1. amorphous In-Ga-Zn oxide (In:Ga:Zn = 10:1:1), O atom (bonded to 4 In at 2.15 to 2.56 Å), defect-free, quenched sample 7: r²SCAN with semicore states (remark: such values missed their lab check; a learned potential made the glass) ¹⁷O C_Q 4.99 MHz
2. clean (-111) face of HfO2 in the monoclinic phase, F atom (bonded to Hf of the surface) of reacted CF2 (split into CF (on Hf and O) and F (on Hf)), coverage = 0.76/nm2: HSE06 ΔSCF on r²SCAN+rVV10 geometries (remark: not checked against measurements; other products may be lower) F 1s binding energy shift relative to F bonded to C in gas-phase CF2 -6.60 eV
3. an O vacancy with added 2 H near the interface of orthorhombic Hf0.5Zr0.5O2(100) on amorphous SiO2, 3.0 Å into the orthorhombic Hf0.5Zr0.5O2 from interface 1: DFT-HSE06 (remark: one site in one model; a nearby site is lower; a lower state of another sort isn't counted; the passivant doesn't stay bonded at the defect; its depth differs with its charge; not checked against measurements) binding energy (positive if bound) relative to 2 free H atoms (Fermi level at the VBM of orthorhombic Hf0.5Zr0.5O2) 10.11 eV, binding energy (positive if bound) relative to 2 free H atoms (Fermi level at mid-gap of orthorhombic Hf0.5Zr0.5O2) 4.55 eV
4. α-cristobalite SiO2 cut along the (101) plane and hydroxylated to 4.9 Q³ Si–OH groups per nm², etch step (*O)2SiCl2 + Cl2(g) → (*O)SiCl3 + *OCl (Cl2 breaking the Si-O back bond; once the site has reacted with 1 HCl), A_cell = 1.63 nm²: transition-state theory on RPBE//r²SCAN+rVV10 (remark: r2SCAN+rVV10 missed its lab check on barriers; a lower path may exist; this method's largest rise lies between other states) log10(r/s⁻¹) for barrier crossing per vacant site from the gas at 1 Torr and 25 °C -45.2, log10(r/s⁻¹) for barrier crossing per vacant site from the gas at 1 Torr and 250 °C -25.1, log10(r/s⁻¹) for barrier crossing per vacant site from the gas at 1 Torr and 600 °C -14.2
5. hydroxylated w-ZnO(0001) with a bridging OH coverage of 5.6 nm⁻², surface O atom (bonded to H and 2 Zn; accepting an H bond from O; 0.1 Å above the adsorbate-free surface's top heavy atom) beside reacted iPrOH (split into C3H7O (on Zn) and H (on O)), coverage = 0.92/nm2: r²SCAN+rVV10 (remark: the slab has an unscreened polarization field; other products may be lower) bond length d(O-H) 0.96 Å, distance from O to its nearest bonded Zn neighbour 2.07 Å, length of the longest oxygen–zinc bond 2.11 Å, H···acceptor distance of the hydrogen bond accepted from O 1.76 Å
6. the reaction Rh(Me-amd)(CO)2* → Rh(CO)2* + Me-amd* on Rh(111) precovered with 1.9 Me-amd per nm², 1.57 nm² cell, Me-amd: N,N'-dimethylacetamidinate: RPBE//rev-vdW-DF2 (remark: the saddle has no imaginary mode on a rigid slab; the saddle is mainly another motion than the bond's breaking; it binds differently on the clean surface) TS energy shift, covered minus clean surface, gas-referenced 0.60 eV
7. reaction Al(N(CH3)2)2* + CuI* → Al(N(CH3)2)2I* + Cu* on Al/Cu-terminated η2-CuAl(001) (axes b < c < a): harmonic transition-state theory on optB88-vdW//rev-vdW-DF2 (remark: the same calculation in rev-vdW-DF2 missed its lab check on barriers) lg(kf/s⁻¹) at 200 °C, site-normalised, unit coverages 4.2, lg(kf/s⁻¹) at 300 °C, site-normalised, unit coverages 5.6, lg(kf/s⁻¹) at 400 °C, site-normalised, unit coverages 6.6, lg(k_rev/s⁻¹) at 300 °C, site-normalised, unit coverages 7.9
8. In-segregated Mo(110)/Ru(0001) coincidence interface, one solute per 1.05 nm² of interface, lattice-matched at 15:16 surface cells with a 24.7° twist, mismatch strain of 3% and 0.9% taken up by Ru: DFT-r2SCAN (remark: not checked against measurements; an idealized interface, with no sites tried inside the Ru) lowest segregation energy, referenced to a substitutional site in bulk Mo (negative values favour segregation) -0.49 eV